formula  symmetry  functional  result
monoclinic Pd3Se4  C2/m, #12  r²SCAN  spin polarisation of the current, negative for the minority spin 0.00 %; lowest plasma frequency of any direction 1.96 eV; highest plasma frequency of any direction 3.20 eV; resistivity times mean free path 32.4 10⁻¹⁶ Ω m²; resistivity times mean free path, along the best axis 23.8 10⁻¹⁶ Ω m²; resistivity times mean free path, along the worst axis 46.8 10⁻¹⁶ Ω m²
hexagonal LuCu4In  P6_3mc, #186  r²SCAN  spin polarisation of the current, negative for the minority spin 0.00 %; lowest plasma frequency of any direction 2.07 eV; highest plasma frequency of any direction 2.84 eV; resistivity times mean free path 49.4 10⁻¹⁶ Ω m²; resistivity times mean free path, along the best axis 36.2 10⁻¹⁶ Ω m²; resistivity times mean free path, along the worst axis 60.4 10⁻¹⁶ Ω m²
NbNi5Cu2  I4/mmm  r²SCAN  spin polarisation of the current, negative for the minority spin 2 %; lowest plasma frequency of any direction 3.15 eV; highest plasma frequency of any direction 3.49 eV; resistivity times mean free path 13.2 10⁻¹⁶ Ω m²; resistivity times mean free path, along the best axis 11.9 10⁻¹⁶ Ω m²; resistivity times mean free path, along the worst axis 14.1 10⁻¹⁶ Ω m²
tetragonal HfTe  P4/nmm, #129  r2SCAN+rVV10  spin polarisation of the current, negative for the minority spin 0.00 %; root-mean-square Fermi velocity 3.53 10⁵ m/s; lowest plasma frequency of any direction 2.15 eV; resistivity times mean free path 27.2 10⁻¹⁶ Ω m²; resistivity times mean free path, along the best axis 23.1 10⁻¹⁶ Ω m²; resistivity times mean free path, along the worst axis 41.9 10⁻¹⁶ Ω m²
Pd4AuIn3  P4/mmm  r2SCAN+rVV10  spin polarisation of the current, negative for the minority spin 0.00 %; root-mean-square Fermi velocity 9.20 10⁵ m/s; lowest plasma frequency of any direction 6.36 eV; resistivity times mean free path 10.4 10⁻¹⁶ Ω m²; resistivity times mean free path, along the best axis 9.9 10⁻¹⁶ Ω m²; resistivity times mean free path, along the worst axis 11.7 10⁻¹⁶ Ω m²
orthorhombic SrPtIn  Pnma, #62  r²SCAN  spin polarisation of the current, negative for the minority spin 0.00 %; lowest plasma frequency of any direction 3.40 eV; highest plasma frequency of any direction 4.69 eV; resistivity times mean free path 19.1 10⁻¹⁶ Ω m²; resistivity times mean free path, along the best axis 12.8 10⁻¹⁶ Ω m²; resistivity times mean free path, along the worst axis 27.9 10⁻¹⁶ Ω m²
rhombohedral ordered Ta0.5Nb0.5C  R-3m, #166  r²SCAN  spin polarisation of the current, negative for the minority spin 0.00 %; lowest plasma frequency of any direction 6.71 eV; highest plasma frequency of any direction 7.41 eV; resistivity times mean free path 8.1 10⁻¹⁶ Ω m²; resistivity times mean free path, along the best axis 7.7 10⁻¹⁶ Ω m²; resistivity times mean free path, along the worst axis 9.0 10⁻¹⁶ Ω m²
orthorhombic CaPtGa4  Cmcm, #63  r²SCAN  spin polarisation of the current, negative for the minority spin 0.00 %; lowest plasma frequency of any direction 4.20 eV; highest plasma frequency of any direction 5.96 eV; resistivity times mean free path 16.1 10⁻¹⁶ Ω m²; resistivity times mean free path, along the best axis 11.9 10⁻¹⁶ Ω m²; resistivity times mean free path, along the worst axis 22.0 10⁻¹⁶ Ω m²